Calculated properties

ωB97M-V//ωB97X-D3(BJ) run on gaseous GaClI, name: chloroiodogallium finished: change in the cation's energy on relaxing from the neutral's geometry = -1.04 eV, change in the anion's energy on relaxing from the neutral's geometry = -0.71 eV
ωB97M-V//ωB97X-D3(BJ) run on gaseous OH, name: hydroxyl radical finished: change in the cation's energy on relaxing from the neutral's geometry = -0.07 eV, change in the anion's energy on relaxing from the neutral's geometry = 0.00 eV
ωB97M-V//ωB97X-D3(BJ) run on gaseous GaMe(OSiMe3), name: methyl(trimethylsiloxo)gallium finished: change in the cation's energy on relaxing from the neutral's geometry = -1.29 eV, change in the anion's energy on relaxing from the neutral's geometry = -0.45 eV
ωB97M-V//ωB97X-D3(BJ) run on gaseous P4, name: tetraphosphorus finished: change in the cation's energy on relaxing from the neutral's geometry = -0.56 eV
ωB97M-V//ωB97X-D3(BJ) run on gaseous TiCl3(OMe), name: trichloro(methoxo)titanium finished: change in the cation's energy on relaxing from the neutral's geometry = -0.58 eV, change in the anion's energy on relaxing from the neutral's geometry = -0.73 eV
ωB97M-V//ωB97X-D3(BJ) run on gaseous TaF5(NMe3), name: pentafluoro(trimethylamine)tantalum finished: change in the cation's energy on relaxing from the neutral's geometry (the cation is in loosely held pieces) = -2.34 eV
ωB97M-V//ωB97X-D3(BJ) run on gaseous ZrCp(OH)2, name: (cyclopentadienyl)dihydroxozirconium finished: change in the cation's energy on relaxing from the neutral's geometry = -0.10 eV
ωB97M-V//ωB97X-D3(BJ) run on gaseous ReO3Cl, name: chlorotrioxorhenium finished: change in the cation's energy on relaxing from the neutral's geometry = -0.34 eV, change in the anion's energy on relaxing from the neutral's geometry = -0.51 eV
ωB97M-V//ωB97X-D3(BJ) run on gaseous Ni(CO)3(NCMe), name: (acetonitrile)tricarbonylnickel finished: change in the cation's energy on relaxing from the neutral's geometry = -0.59 eV
ωB97M-V//ωB97X-D3(BJ) run on gaseous TeF2, name: tellurium difluoride finished: change in the cation's energy on relaxing from the neutral's geometry = -0.11 eV, change in the anion's energy on relaxing from the neutral's geometry = -1.34 eV
ωB97M-V//ωB97X-D3(BJ) run on gaseous RuO3, name: ruthenium trioxide finished: change in the cation's energy on relaxing from the neutral's geometry = -0.12 eV, change in the anion's energy on relaxing from the neutral's geometry = -0.34 eV
ωB97M-V//ωB97X-D3(BJ) run on gaseous SiHF2Cl, name: chlorodifluorosilane finished: change in the cation's energy on relaxing from the neutral's geometry = -0.55 eV